Computed values

HIO3 in P212121 by r2SCAN+D4 => computed band gap 3.66 eV
KHg2Sn2 in I4/mmm by DFT-PBE => computed band gap 0.00 eV
YIn2 in Cmmm by DFT (r2SCAN) => computed band gap 0.00 eV
B11 TiAu in P4/nmm by DFT (r2SCAN) => computed band gap 0.00 eV